Computed values

We ran DFT-PBEsol on intermetallic Ca₂MgPd₂ (space group Immm) (+2.4% biaxial strain in the (001) plane) and found that its atomic volume is 22.6 Å^3/atom.